Calculations on a free-standing (110) slab, 0.44 nm thick, of Ag (Fm3̄m, cubic) (3-layer slab at 300 K, current in the [001] direction) with PBEsol + non-self-consistent spin-orbit coupling on rescaled r²SCAN geometries (remark: not checked against measurements) yield a ballistic conductance per unit width at E − EF = -0.2 eV of 4.98 G₀/nm, a ballistic conductance per unit width at E − EF = -0.1 eV of 5.12 G₀/nm, a ballistic conductance per unit width at E − EF = +0.1 eV of 5.34 G₀/nm and a ballistic conductance per unit width at E − EF = +0.2 eV of 5.45 G₀/nm.

With r2SCAN, we obtain for a Ga atom (bonded to 4 O; 3.48 Å from the defect) at interstitial H (charge -1; as a hydroxyl; nearest metals In at 2.4 Å, Zn at 2.5 Å, In at 2.6 Å, Zn at 2.6 Å and Ga at 3.5 Å) in a-InGaZnO (In:Ga:Zn = 1:1:4) (remark: not checked against measurements; a learned potential made the glass; it may ionize in a larger cell; metals trap two of the electrons, and in HSE06 such forms are almost never as stable as charge +1; without the cell's charged background, about 0.2 eV higher per unit of positive charge; with the core hole its sign may differ) an initial-state Ga 1s core-level shift (CLS) from the mean Ga binding energy in the defect-free film of -0.22 eV and an initial-state Ga 1s core-level binding energy shift relative to the same atom in the defect-free structure of -0.01 eV.

Calculations on Cu(acac) adsorbed on Al-terminated θ-CuAl2(001) precovered with 10.9 O per nm² (1.83 nm² cell, acac: acetylacetonate) with RPBE//rev-vdW-DF2 (remark: the same calculation in rev-vdW-DF2 missed its lab check on clean surfaces; the surface itself rearranges; a bond is so stretched that an adsorbate may be little more than its pieces; the layer rearranges into a higher form than its reference, and a lower one may exist; an adsorbed state may be short-lived; the layer has a lower arrangement that the search missed) yield an energy of formation from Cu(s), CH₄(g), H₂O(g) and H₂(g) of 6.05 eV.

Calculations on germanium at the hafnium position (GeHf) in CdI2-type HfS₂ with DD-RSH-CAM yield a nearest-neighbor Ge-S distance (charge state +2) of 2.22 Å, an off-center displacement of Ge (charge state +2) of 0.79 Å, a nearest-neighbor Ge-S distance (charge state 0) of 2.41 Å, an off-center displacement of Ge (charge state 0) of 0.01 Å, a nearest-neighbor Ge-S distance (charge state -1) of 2.47 Å and an off-center displacement of Ge (charge state -1) of 0.01 Å.

With B2GP-PLYP-D3(BJ)//ωB97X-D3(BJ), we obtain for the gas-phase EI fragmentation CF₃CH₂CHF₂ + e⁻ → [CF₃CH₂CHF]⁺ + F + 2e⁻ (parent molecule: 1,1,1,3,3-pentafluoropropane) (remark: this method's mean absolute error is over its lab check's limit) a thermodynamic energy threshold E_thr at 0 K of 13.49 eV.

Calculations on interstitial H near the interface of amorphous SiO2 on amorphous InGaZnO4 (model 2) (5.0 Å into the amorphous SiO2 from interface 2, bonded to 1 O at charge +1, bonded to 1 Si at charge -1) with HSE06 (remark: one site in one model) yield a total spin moment in charge state +1 of 0.00 μB, a nearest-neighbour distance of the H atom (H–O), q = +1 of 0.979 Å and an IAO-based partial atomic charge on H at total charge +1 of 0.43 e.

With LDA, we obtain for wurtzite Al₀.₆₇Sc₀.₃₃N alloyed with Ti at 2.08% of the metal sites and C at 2.08% of the non-metal sites (zero external stress, random alloy modelled by one Al₃₁Sc₁₆TiCN₄₇ SQS, no domain walls) (remark: not checked against measurements) a 33 component of the piezoelectric stress tensor e of 2.98 C/m2, a 31 component of the piezoelectric stress tensor e of -0.83 C/m2, a 15 component of the piezoelectric stress tensor e of -0.24 C/m2 and an e31,f of -3.20 C/m2.

With r²SCAN+rVV10, we obtain for a neutral N atom on Si's site in H-covered Si(110) (1.25 nm² cell) an average bond length between a N atom in the sixth atomic layer and its host neighbors of 1.85 Å and a mean length of the N atom's bonds to the host (in the top atomic layer, without that site's H) of 1.81 Å.

Calculations on gaseous GaBr3(CO) (name: tribromo(carbonyl)gallium) with binary-encounter-Bethe (BEB) theory on Hartree-Fock orbitals with an ωB97M-V threshold (remark: not checked against measurements) yield a Maxwellian electron-impact ionization rate coefficient at Te = 2 eV of 3.7e-16 m³/s, a Maxwellian electron-impact ionization rate coefficient at Te = 3 eV of 3.4e-15 m³/s, a Maxwellian electron-impact ionization rate coefficient at Te = 5 eV of 2.3e-14 m³/s and a Maxwellian electron-impact ionization rate coefficient at Te = 10 eV of 1.2e-13 m³/s.

Calculations on the surface reaction RhH(PF₃)₃_ads → RhH(PF₃)₂_ads + PF₃_ads at the Al/Rh-terminated (110) surface of RhAl with RPBE//rev-vdW-DF2 yield an ETS − EIS, with the adsorbed reactant as initial state of 0.67 eV.

With PW6B95-D3(BJ)//ωB97X-D3(BJ), we obtain for the gas-phase ligand exchange SiHCl3 + SiH2I2 → SiHCl2I + SiH2ClI (remark: not checked against measurements) a ΔHr(T = 298 K) of 6.0 kJ mol⁻¹.

Calculations on the surface-bound N atom on the Si-terminated IrSi(011) slab (axes b < a < c, 1.3 N atoms/nm², most stable site) with BEEF-vdW on rescaled rev-vdW-DF2 geometries (remark: the same calculation in rev-vdW-DF2 missed its lab check on pure metals) yield an adsorption energy for NH₃(g) + * → N* + 3/2 H₂(g) (negative if exothermic) of 1.64 eV.

With r2SCAN, we obtain for an O vacancy in amorphous Ga-Zn oxide (Ga:Zn = 1:2) (mean over samples, Fermi level at the conduction band minimum, against ½O2) (remark: a learned potential made the glass; not checked against measurements) a ΔEf(min) + ΔEm(long-range) for charge state +2 of 4.27 eV.

With r²SCAN+rVV10, we obtain for the band of the Si-H stretch of SiH bonded to Ge and two Si (one mode per cell) at the reacting site after the step Cl* + H* → HCl(g) (at two bonded surface atoms (Si-Cl and Ge-H)) on H-terminated Si(110) (apart from the reaction site) (1.3 nm² surface cell) (remark: the product may have lower forms) a mean internuclear distance r of the bonds taking part in the stretch of 1.497 Å and a longitudinal Cartesian force constant between the bonded atoms of 15.6 eV/Å².

With r²SCAN+rVV10, we obtain for wz-AlN with a cation-site Gd concentration of 16.7% ((0001) film, -3% biaxial strain, one Al₄₀Gd₈N₄₈ SQS, single-domain) (remark: not checked against measurements) a 33 component of the piezoelectric stress tensor e of 1.00 C/m2, a 31 component of the piezoelectric stress tensor e of -0.77 C/m2, a 15 component of the piezoelectric stress tensor e of -0.66 C/m2 and an e31,f of -1.11 C/m2.

With ωB97X-D3(BJ), we obtain for gaseous HfCp2Me⁻ (singlet, anion of: bis(cyclopentadienyl)(methyl)hafnium) (remark: more diffuse functions might bind the anion more) a zero-point vibrational energy (ZPVE) of 5.435 eV.